First-principles data

crystal & case & method & remark & electron affinity (from the bulk band edge, mean of both faces) [eV] \\
\hline
freestanding (100)-oriented monoclinic HfO$_2$ (P21/c) thin film with a thickness of 6 cation layers & HF uptake: 1 per 27 Å² per face & HSE06 on r²SCAN+rVV10 geometries & not checked against measurements; sensitive to the arrangement of H; the k-mesh can miss a band edge & 3.44 \\
freestanding (101)-oriented monoclinic ZrO$_2$ (P21/c) thin film with a thickness of 7 cation layers & clean surface & HSE06 on r²SCAN+rVV10 geometries & not checked against measurements; the k-mesh can miss a band edge & 1.67 \\
slab model of the tetragonal Hf$_{0.5}$Zr$_{0.5}$O$_2$ (001) surface (P42/nmc, free-standing, 2 cation layers) & (a, b, c) = (3.6, 3.6, 5.2) Å for indexing, Hf/Zr/Hf/Zr plane sequence, bare slab, symmetry-restricted & HSE06 on r²SCAN+rVV10 geometries & not checked against measurements; keeps its phase only while its symmetry is held; the k-mesh can miss a band edge & 2.27 \\